When HCl adsorbed on the silicon-terminated (112) face of tetragonal MoSi2 already carrying 7.3 silicon adatoms per square nanometer (simulation cell of 1.24 nm² in the surface plane) is calculated with optB88-vdW//rev-vdW-DF2 (remark: the same calculation in rev-vdW-DF2 missed its lab check on clean surfaces; the search may have missed a lower arrangement of the layer), the adsorption energy E_ads (negative = bound) is -0.41 eV and the change in adsorption energy relative to the clean surface (positive = weaker binding) is -0.10 eV.
We ran rev-vdW-DF2 on atomic H adsorbed on Al-terminated θ-CuAl2(001) precovered with 2.7 (Cp) per nm² (1.83 nm² cell) and found that its Bader net charge Q_ads is -0.83 e, its Δφ on adsorption is -0.01 eV and its harmonic ν_max of the adsorbate is 1273 cm-1.
We ran HSE06 + Boltzmann transport with a constant relaxation time on CaNi2Si2 [I4/mmm] (at the r2SCAN equilibrium geometry) (remark: the same calculation in r2SCAN missed its lab check on Hall coefficients for a constant mean free path) and found that its ordinary low-field Hall coefficient R_H for B ∥ a at 295 K (negative for electrons) is 0.878 ×10⁻¹⁰ m³/C, its R_H (ordinary, B → 0, B ∥ c, T = 295 K, negative if electron-like) is 0.539 ×10⁻¹⁰ m³/C and its ordinary R_H at 295 K (low-field limit, directional average, negative if electron-like) is 0.765 ×10⁻¹⁰ m³/C.
We ran detailed balance with unit sticking on r2SCAN+rVV10//rev-vdW-DF2 on CH2CCH2 adsorbed on Al/Rh-terminated RhAl(110) (remark: the same calculation in rev-vdW-DF2 missed its lab check on binding energies) and found that its log10(k_d/s⁻¹) for desorption at 200 °C is -0.9, its log10(k_d/s⁻¹) for desorption at 300 °C is 2.3 and its log10(k_d/s⁻¹) for desorption at 400 °C is 4.5.
We ran RPBE//rev-vdW-DF2 on the surface reaction H2O(ads) + F(ads) → HF(ads) + OH(ads) on Mo(111) (remark: not checked against measurements) and found that its ΔE_rxn (species adsorbed separately) is 0.61 eV.
We ran ωB97X-D3(BJ) on gaseous CoCl(CO)2⁺ (quartet, cation of: dicarbonylchlorocobalt) and found that its net Hirshfeld charge on the Co atom is 0.53 e, its net Hirshfeld charge on the Cl atom is -0.11 e, its charge per CO ligand (Hirshfeld) is 0.29 e, its spin population (Hirshfeld) of the cobalt atom is 2.62, its spin population (Hirshfeld) of the chlorine atom is 0.28 and its Hirshfeld-integrated spin density on each CO fragment is 0.05.
We ran r2SCAN-D4//ωB97X-D3(BJ) on the electron-impact fragmentation of P(SH)3 gas into the positive ion P(SH)2⁺ and the negative ion SH⁻ (remark: not checked against measurements) and found that its thermodynamic threshold energy at 0 K is 7.67 eV.
We ran RPBE//rev-vdW-DF2 on the dissociation step *CNH2 → *NH2 + *C on the (110) facet of NiAl terminated by both Al and Ni and found that its reaction barrier measured from the adsorbed reactant is 0.89 eV.
When the F-for-O substitution in amorphous Ga-Zn oxide with 1 Ga to every 5 Zn (net charge +1, twofold-coordinated fluoride, Ga–F = 1.83 Å, Zn–F = 2.01 Å) is calculated with DFT-r2SCAN (remark: a learned potential made the glass), the highest harmonic frequency from a partial Hessian of the defect atoms only is 503 cm-1 and the q_Bader of that F is -0.77 e.
When an added N atom (bonded to 3 Zn at 1.95 to 2.07 Å and 1 Hf at 2.04 Å; 1.2 Å into the amorphous InGaZn4O7 from the interface) at an O vacancy with 2 N in place of 2 O beside it (charge 0; 1.1 Å into the amorphous InGaZn4O7 from the interface) in a stack of a-HfO2 on a-InGaZn4O7 is calculated with r2SCAN ΔSCF on HSE06 geometries (remark: atoms' shifts narrowly missed their lab check; one small model of the interface; includes a wider rearrangement of the stack), the N 1s binding energy relative to the valence band maximum of amorphous InGaZn4O7, calibrated to one measured peak is 394.46 eV.
When an intermediate in the gas-phase ligand-exchange reaction RhCl(PF3)2 + AlH(CH3)2 → RhH(PF3)2 + Al(CH3)2Cl (singlet, both breaking and forming bonds present) is calculated with r2SCAN-D4//ωB97X-D3(BJ) (remark: not checked against measurements), the enthalpy at 298 K with respect to the infinitely separated reactants is -243.4 kJ/mol.
When the etch step *TiCl + *Cl → TiCl2(g) (the Ti is an adatom, and takes Cl from the terrace) on Ti(0001) with 3.4 Cl per nm² on its terrace (1.19 nm² cell) is calculated with RPBE//r2SCAN+rVV10 (remark: not checked against measurements; its electronic state is in doubt; r2SCAN+rVV10's magnetism here may be an artefact), the reaction barrier is 0.14 eV and the reverse activation energy from the adsorbed products is 0.21 eV.
We ran DFT (LDA) on polar orthorhombic Hf0.5Zr0.5O2 with Ce substituting for 12.5% of the cations (fully relaxed at zero stress, one Hf14Zr14Ce4O64 special quasirandom structure, uniform switching path that exchanges the polar and spacer layers) (remark: not checked against measurements) and found that its end-point energy difference of the switching path (final minus initial) at fixed dopant arrangement is 5.1 meV per formula unit and its P_sp (half the switching charge along c) is 49.9 μC cm⁻².
When the reaction Rh(CO)(PH3)(g) → Rh(PH3)(g) + CO(g) is calculated with ωB97M-V//ωB97X-D3(BJ) (remark: not checked against measurements), the bond dissociation energy at 0 K is 1.57 eV.
We ran harmonic transition-state theory on optB88-vdW//rev-vdW-DF2 on the elementary step CH3N* → CH3* + N* over the nitrogen-terminated (10-11) facet of ε-phase TaN (remark: the same calculation in rev-vdW-DF2 missed its lab check on barriers) and found that its log10 of the rate constant of the forward reaction in s⁻¹ at 200 °C is -2.1, its log10 of the rate constant of the forward reaction in s⁻¹ at 300 °C is 0.6, its log10 of the rate constant of the forward reaction in s⁻¹ at 400 °C is 2.5 and its common logarithm of the rate constant of the back reaction in s⁻¹ per site, at 300 °C and unit coverages is -3.6.
When the reaction of aqueous HF2⁻ with the arsenic-doped oxide model cluster SiF3-OAs(OH)2 that breaks the Si–O bond (extra explicit waters: 3, etchant: 1 M, mechanism: associative) is calculated with LC-ωPBE-D3(BJ)/SMD//B3LYP-D4 (remark: this method missed its lab check), the overall free-energy barrier ΔG‡ (25 °C, largest climb from the reactants or any earlier minimum) is 31.6 kJ/mol and the log10 of the per-bond transition state theory rate in s⁻¹ at 25 °C in 1 M etchant is 7.3.
We ran DFT-PBEsol on rutile TiO2 with 2 Al for Ti and 1 O vacancy in 8 formula units (lowest arrangement found, (101) film at -1% biaxial strain, space group P1, the ideal rutile cell's axes) (remark: the same calculation in PBEsol on the r2SCAN+rVV10 structure missed its lab check) and found that its ε_∞ along a is 5.58, its ion-clamped dielectric constant along b is 5.56 and its optical permittivity ε_∞ along c is 6.48.
We ran r2SCAN+rVV10 on a surface N atom (bonded to 2 H and Si, and to Hf of the adsorbate; 0.2 Å above the adsorbate-free surface's top heavy atom) beside the adsorbed product of the step N-H* + HfCp(NMe2)3 → N-Hf(NMe2)3* + CpH on (0001)-oriented β-Si3N4 with surface concentrations of 6.0 × 10¹⁴ NH2/cm² and 6.0 × 10¹⁴ NH/cm² (surface concentration Γ = 0.67 nm⁻²) (remark: the product may have lower forms) and found that its shortest N–H bond is 1.01 Å, its longest N–H bond length is 1.02 Å, its r(N-Si) is 1.76 Å and its interatomic distance of the N-Hf bond (substrate to adsorbate) is 2.62 Å.
We ran a collision-limit estimate on PBE0-D3(BJ) on the gas-phase reaction Hf(iBu)(NMe2)3 → Hf(NMe2)3 + iBu (remark: not checked against measurements) and found that its upper-bound log10 k(p→∞) at 200 °C, with k in s⁻¹ is -13.5, its upper-bound log10 k(p→∞) at 300 °C, with k in s⁻¹ is -7.5 and its upper-bound log10 k(p→∞) at 400 °C, with k in s⁻¹ is -3.4.
When CHF3 adsorbed on amorphous Al2O3 with 7.2 F per nm² (coverage 0.90 per nm², intact) is calculated with r2SCAN+rVV10 (remark: one small patch, and a learned potential made the glass; the surface is metastable, as it has a lower form), the surface deformation energy is 0.19 eV, the adsorbate preparation energy is 0.18 eV, the interaction energy between the deformed adsorbate and the deformed surface is -1.13 eV, the nonlocal vdW term of the adsorption energy is -0.17 eV, the zero-point energy change upon adsorption (ΔZPE) is 0.03 eV and the highest-frequency harmonic mode of the adsorbate is 3120 cm-1.
When C on Si's site next to interstitial O in 4H-SiC [P63mc] (4H polytype, charge 0, C1 symmetry, local vibrational mode: the 2nd highest of 6) is calculated with DFT-r2SCAN (remark: may lie within the host's longitudinal optical band), the ω_harm is 998 cm-1, the harmonic wavenumber ν̃ with the defect's carbon-12 atom replaced by carbon-13 is 980 cm-1 and the harmonic LVM frequency ω with ¹³C instead of ¹²C at one C neighbor 1.41 Å from the defect O atom is 990 cm-1.
We ran LAK on r2SCAN geometries on an In atom (neighbours O at 2.05, 2.06, 2.19, 2.26, 2.30 and 2.52 Å; nearest metal In at 3.10 Å; 4.59 Å from the defect) at an O vacancy (charge +1; the missing O was bonded to 2 In and 1 Ga; nearest metals In at 1.9 Å, In at 2.2 Å, Ga at 2.9 Å, Ga at 3.2 Å and Zn at 3.2 Å) in low-density a-InGaZnO4 model with ρ = 5.53 g·cm⁻³ (remark: not checked against measurements; a learned potential made the glass; the isotropic part lacks core polarization; this form is never the stable one in HSE06) and found that its ¹¹⁵In Fermi contact hyperfine coupling is 26.1 MHz, its A_min(¹¹⁵In) (hyperfine principal value of smallest magnitude) is 25.6 MHz, its middle eigenvalue of the In-115 hyperfine matrix (ordered by magnitude) is 26.0 MHz and its ¹¹⁵In hyperfine coupling tensor principal component (largest in magnitude) is 26.8 MHz.
When charge-compensated Ni-doped tetragonal ZrO2 (P42/nmc) with Ni on 9.38% of cation sites and vacancies on 4.69% of O sites (zero pressure, one Zr29Ni3O61 SQS) is calculated with r2SCAN+rVV10 (remark: not checked against measurements), the polycrystalline bulk modulus in the Hill approximation is 184 GPa and the arithmetic mean of the Voigt and Reuss shear moduli is 58 GPa.
We ran DFT-HSE06 on a vanadium atom occupying an In lattice site in bixbyite In2O3 [Ia-3] (Wyckoff position 24d, coordinated by 6 O at an average distance of 2.19 Å) (remark: less sure for a partly filled d or f shell; the host's gap may be too narrow; this method missed its lab check) and found that its (2+/+) defect level above the top of the valence band is 1.55 eV, its (2+/+) defect level below the bottom of the conduction band is 1.06 eV, its (+/0) defect level above the top of the valence band is 2.26 eV and its (+/0) defect level below the bottom of the conduction band is 0.34 eV.